Simulation summary

According to ωB97M-V//ωB97X-D3(BJ), gas-phase fragmentation of the ScBr3⁻ anion to Br⁻ and neutral ScBr2 (remark: not checked against measurements; unsure, as CCSD(T) disagrees) has a dissociation energy at 0 K of 3.16 eV. According to ωB97M-V//ωB97X-D3(BJ), the gas-phase dissociation GaMe2(PH3)⁺ → GaMe2 + PH3⁺ (remark: not checked against measurements) has a dissociation energy at 0 K of 4.88 eV. According to ωB97M-V//ωB97X-D3(BJ), the gas-phase dissociation B(CF3)3⁻ → B(CF3)2 + CF3⁻ (remark: not checked against measurements) has a dissociation energy at 0 K of 5.24 eV. According to ωB97M-V//ωB97X-D3(BJ), the gas-phase reaction CoCl2(PH3)⁻ → CoCl(PH3)⁻ + Cl (remark: not checked against measurements) has a dissociation energy at 0 K of 4.89 eV. At the ωB97M-V//ωB97X-D3(BJ) level, the gas-phase dissociation Hf(MeCp)(NMe2)⁺ (rearranged) → Hf(MeCp)⁺ + NMe2 (remark: not checked against measurements; a ground state's spin is unsure; spin-contaminated) shows a dissociation energy at 0 K of 4.27 eV. According to ωB97M-V//ωB97X-D3(BJ), the reaction TaF2⁺(g) → TaF(g) + F⁺(g) (remark: not checked against measurements) has a dissociation energy at 0 K of 15.82 eV. According to ωB97M-V//ωB97X-D3(BJ), the gas-phase dissociation MeNO2⁺ → CH2NO2⁺ (rearranged) + H (parent molecule: nitromethane) (remark: not checked against measurements) has a dissociation energy at 0 K of 2.40 eV. According to ωB97M-V//ωB97X-D3(BJ), the gas-phase dissociation Sn(SiH3)2⁻ → Sn(SiH3) + SiH3⁻ (remark: not checked against measurements) has a dissociation energy at 0 K of 2.67 eV. At the ωB97M-V//ωB97X-D3(BJ) level, the gas-phase dissociation Mo(NtBu)2Cl2⁻ → Mo(NtBu)Cl2 + NtBu⁻ (remark: not checked against measurements; the double hybrid and the other functionals disagree) shows a dissociation energy at 0 K of 5.71 eV. At the ωB97M-V//ωB97X-D3(BJ) level, the gas-phase dissociation HfPh(OMe)3⁺ (rearranged) → Hf(OMe)3 + Ph⁺ (remark: not checked against measurements) shows a dissociation energy at 0 K of 4.12 eV. According to ωB97M-V//ωB97X-D3(BJ), the gas-phase dissociation CF2ClCF2Cl⁺ (much stretched) → CF2ClCFCl + F⁺ (parent molecule: 1,2-dichlorotetrafluoroethane) (remark: not checked against measurements; DFT may falsely share the charge between the ion's pieces) has a dissociation energy at 0 K of 10.95 eV. At the ωB97M-V//ωB97X-D3(BJ) level, the gas-phase dissociation CF2BrI⁻ → CF2Br + I⁻ (remark: not checked against measurements) shows a dissociation energy at 0 K of 0.60 eV. According to ωB97M-V//ωB97X-D3(BJ), the gas-phase dissociation Zr(OMe)3(SMe)⁺ → Zr(OMe)3⁺ + SMe (remark: not checked against measurements) has a dissociation energy at 0 K of 1.60 eV. According to ωB97M-V//ωB97X-D3(BJ), TaH5⁺(g) dissociating from its rearranged geometry to TaH4⁺(g) and H(g) (remark: not checked against measurements) has a dissociation energy at 0 K of 2.00 eV. According to ωB97M-V//ωB97X-D3(BJ), the gas-phase dissociation BCl2(Me-amd)⁺ → BCl2⁺ + Me-amd (Me-amd: N,N'-dimethylacetamidinato) (remark: not checked against measurements) has a dissociation energy at 0 K of 4.28 eV. At the ωB97M-V//ωB97X-D3(BJ) level, the gas-phase dissociation SiMe(OEt)⁻ → Si(OEt) + CH3⁻ (remark: not checked against measurements; more diffuse functions might bind the anion more; the ion is at best metastable) shows a dissociation energy at 0 K of 3.16 eV.